DFT results

When Na2Ta2SeS3 in P3m1, #156 is calculated with r2SCAN with spin–orbit coupling, the valence spin splitting is 0.00 meV and the conduction spin splitting is 27 meV.
When Tl2ZrCl5F in I4mm is calculated with r2SCAN with spin–orbit coupling, the valence spin splitting is 0.00 meV and the conduction spin splitting is 0.00 meV.